DFT results

PBEsol on HSE06 bands+SOC predicts that AlB2N3 in #119 has an electron mobility at 300 K (mean over directions) of 584.3 cm²/(V s), an electron mobility at 300 K (in the basal plane) of 539.4 cm²/(V s), an electron mobility at 300 K (along c) of 674.1 cm²/(V s), an electron mobility at 300 K (in the strained plane, on average) of 606.8 cm²/(V s), an electron mobility at 300 K (normal to the strained plane) of 539.4 cm²/(V s) and a hole mobility at 300 K (mean over directions) of 87.02 cm²/(V s).
r²SCAN+rVV10 gives SnGeSb2S5 in R3m an elastic constant C44 of 15.04 GPa and a Poisson's ratio (Hill average) of 0.286.